{"formula": "BiSbTe₂S", "sg": "R3m, no. 160", "xc": "r2SCAN meta-GGA", "ΔHf [eV/atom]": -0.3}
{"formula": "trinickel tetrasulfide", "sg": "Fd3̄m, no. 227", "xc": "r2SCAN meta-GGA", "ΔHf [eV/atom]": -0.5, "observed": "formation enthalpy -301.2 kJ/mol (298 K)"}
{"formula": "SnHfO₄", "sg": "Cmmm, no. 65", "xc": "r²SCAN+rVV10, averaged at 300 K", "average hole effective mass [m_e]": 1.81}
{"formula": "SrCo₂P₂O₈", "sg": "P3̄, no. 147", "xc": "r²SCAN+U", "volume [A^3/atom]": 14}
{"formula": "calcium scandium oxide", "sg": "Cmcm, no. 63", "xc": "PBE0", "remark": "without LO-TO splitting", "highest phonon wavenumber at q = 0 (without LO–TO splitting) [cm-1]": 687}
{"formula": "B3 magnesium sulphide", "case": "(110)-oriented surface", "xc": "r2SCAN meta-GGA", "VBM depth below vacuum [eV]": 6.6}
{"formula": "La2Pt2O7", "sg": "Fd-3m", "xc": "HSE06 hybrid DFT", "computed minimum direct band gap [eV]": 2.95, "volumetric mass density [g/cc]": 8.98, "ΔE vs. competing phases [meV atom⁻¹]": -39}
{"formula": "BeZn₃Se₄", "sg": "I4̄2m, no. 121", "xc": "HSE06 hybrid DFT", "computed bandgap [eV]": 3.0}
{"formula": "InZnAsSe", "sg": "R3m, no. 160", "xc": "r²SCAN+rVV10", "a-axis lattice thermal conductivity at 300 K (r2SCAN, phonon BTE) [W m⁻¹ K⁻¹]": 9.84, "r2SCAN lattice thermal conductivity κL in the b direction at 300 K from the phonon Boltzmann equation [W m⁻¹ K⁻¹]": 9.84, "κL along c at 300 K (r2SCAN-BTE) [W m⁻¹ K⁻¹]": 10.63, "mean free path above which phonons carry half of the heat at 300 K (Boltzmann transport, r²SCAN) [nm]": 105.4, "r2SCAN-BTE orientationally averaged lattice thermal conductivity at 300 K in the isotopically pure limit [W m⁻¹ K⁻¹]": 10.24, "four-phonon contribution to the total scattering rate of heat-carrying phonons at 300 K (BTE, r2SCAN) [%]": 16.0}
{"formula": "In₄P₆S₁₈", "sg": "P2₁/c, no. 14", "xc": "HSE06 hybrid DFT", "computed minimum direct band gap [eV]": 2.62}
{"formula": "SnRu", "sg": "P2₁3, no. 198", "case": "temperature: 300, grain: 50, mass of: Sn, mass: 72.6", "xc": "Boltzmann equation in r²SCAN, with Sn's mass set to 72.6", "off-diagonal share of the phonon thermal conductivity at 300 K from r2SCAN Boltzmann transport with one atomic species assigned a different mass [%]": 2.55, "4-phonon to total scattering rate ratio τ_4ph⁻¹/τ_tot⁻¹ for heat-carrying modes with one element's mass rescaled (phonon BTE, r2SCAN, 300 K) [%]": 4.3, "Λ50 at 300 K (phonon BTE, r2SCAN, mass of one element changed) [nm]": 21.4, "BTE-calculated LTC along the a axis at 300 K using r2SCAN with one element assigned a different mass [W m⁻¹ K⁻¹]": 5.40, "phonon thermal conductivity along the b axis at T = 300 K from r²SCAN Boltzmann transport calculations with the mass of one atomic species modified [W m⁻¹ K⁻¹]": 5.40, "κph ∥ c (300 K, phonon BTE, DFT-r2SCAN, modified mass for one element) [W m⁻¹ K⁻¹]": 5.40}
{"formula": "ordered Mg₀.₅Hg₀.₂₅Zn₀.₂₅Se", "sg": "I4̄2m, no. 121", "xc": "Boltzmann equation in r²SCAN+rVV10", "proportion of κL due to wave-like phonon tunnelling at 300 K (Boltzmann equation, r2SCAN) [%]": 4.14, "max-to-min anisotropy ratio of the phonon thermal conductivity at 300 K from r²SCAN BTE calculations": 1.22, "κ_lat along the lowest-conductivity axis (T = 300 K, BTE, r²SCAN) [W m⁻¹ K⁻¹]": 2.05, "average phonon broadening relative to mode frequency at 300 K from the BTE with the r2SCAN functional [%]": 2.06, "Tr(κL)/3 at 300 K from DFT (r2SCAN) and the Boltzmann transport equation [W m⁻¹ K⁻¹]": 2.35, "average lattice thermal conductivity at 300 K for a grain size of 50 nm (r2SCAN+rVV10) [W m⁻¹ K⁻¹]": 1.3}
{"formula": "La3Au3Bi4", "sg": "I-43d", "case": "(211) surface", "xc": "r2SCAN meta-GGA", "surface energy [J/m2]": 0.8}
{"formula": "Zr₂PbO₆", "sg": "P3̄1m, no. 162", "xc": "B3LYP", "ε∞": 5.13, "lowest Γ-point optical vibrational wavenumber [cm-1]": 73, "highest zone-centre phonon wavenumber with the longitudinal-optical (LO) correction [cm-1]": 662}
{"formula": "RuScCa₂O₆", "sg": "P2₁/c, no. 14", "xc": "HSE06, on the structure from r²SCAN", "ε∞": 5.18}
{"formula": "TiNiTeO₆", "sg": "P3̄1c, no. 163", "case": "(0001)-oriented surface", "xc": "r²SCAN+U", "remark": "may be polar", "surface energy [J/m2]": 1.7}
{"formula": "Al₄Mg₈Ca", "sg": "I4/mmm, no. 139", "xc": "r2SCAN meta-GGA", "compression modulus [GPa]": 48}
{"formula": "Mn₃Cd₂O₈", "sg": "C2/m, no. 12", "case": "temperature: 300", "xc": "Boltzmann equation in r²SCAN+U", "mean fractional linewidth ⟨Γ/ω⟩ at T = 300 K from the r2SCAN+U phonon Boltzmann equation [%]": 1.10, "coherence fraction κC/κL at 300 K (r2SCAN+U, BTE) [%]": 2.55}
{"formula": "InMg₂AgTe₄", "sg": "I4̄2m, no. 121", "case": "carriers: holes", "xc": "full matrix elements in PBEsol, on HSE06's bands", "mobility of holes computed using the full matrix elements [cm2/V·s]": 75}
{"formula": "Sc₄Sb₃Te", "sg": "Cmmm, no. 65", "xc": "r²SCAN+rVV10", "red-green coordinate a* minus yellow-blue coordinate b*": -3.2}
{"formula": "Sc2TeO6", "sg": "P321", "xc": "HSE06 hybrid DFT", "computed minimum direct band gap [eV]": 5.07}
{"formula": "GaMg₂", "sg": "P6̄2c, no. 190", "xc": "r²SCAN, with independent particles", "film k at 365 nm": 3.97, "n_film(365 nm)": 1.00}
{"formula": "WTi₇N₈", "sg": "Fm3̄m, no. 225", "xc": "r2SCAN meta-GGA", "volume [A^3/atom]": 10}
{"formula": "ZnPd₇", "sg": "Fm3̄m, no. 225", "xc": "r2SCAN meta-GGA", "second-highest principal plasma energy divided by the highest": 1, "α_sol (flat surface) [%]": 26, "visible light transmittance of a film 10 nm thick [%]": 27, "Q_LSP (−ε′/ε″) at 532 nm": 0.73, "R at 532 nm [%]": 65, "532 nm reflectivity contrast between light polarizations [points]": 0}
{"formula": "PtTe2", "sg": "P-3m1", "xc": "G₀W₀@r²SCAN", "excited-electron lifetime at 2 eV from one-shot GW [fs]": 5.1, "G0W0 electron inelastic scattering length at 2 eV [nm]": 3.26, "G0W0 electron inelastic scattering length at 5 eV [nm]": 2.3, "hot-hole lifetime at 2 eV (G0W0) [fs]": 10.4, "hot-hole inelastic mean free path λh at 2 eV from one-shot GW [nm]": 7.0}
{"formula": "Bi₂In₂Sr", "sg": "P6₃/mmc, no. 194", "case": "(101̄1)-oriented surface", "xc": "r²SCAN+rVV10", "surface energy [J/m2]": 0.6}
{"formula": "chalcopyrite cadmium germanium diarsenide", "xc": "r²SCAN+rVV10", "volumetric mass density [g/cc]": 5.58, "ΔE vs. competing phases [meV atom⁻¹]": -15, "atomization energy per atom [eV/atom]": 3.01, "observed": "density 5.58 g/cm³ (single crystal, 298 K)"}
{"formula": "Co₃Te₈", "sg": "R3̄, no. 148", "case": "(101̄0)-oriented surface", "xc": "r²SCAN+rVV10", "electron work function [eV]": 4.8}
{"formula": "gallium trifluoride", "sg": "R3̄c, no. 167", "xc": "HSE06 hybrid DFT", "computed minimum direct band gap [eV]": 7.81, "observed": "band gap 9.8 eV"}
{"formula": "NbRuSr₂O₆", "sg": "I4/m, no. 87", "xc": "r2SCAN meta-GGA", "smallest eigenvalue of the plasma frequency tensor [eV]": 2.15, "second-highest principal plasma energy divided by the highest": 1, "α_sol (flat surface) [%]": 75, "visible light transmittance of a film 10 nm thick [%]": 57, "Q_LSP (−ε′/ε″) at 633 nm": 0.00, "R at 633 nm [%]": 31}
{"formula": "SnRhTe", "sg": "P2₁/c, no. 14", "case": "(001)-oriented surface", "xc": "r²SCAN+rVV10", "surface energy [J/m2]": 1.0}
{"formula": "Ag₂S₃", "sg": "Fdd2, no. 43", "xc": "HSE06 hybrid DFT", "computed bandgap [eV]": 2.2}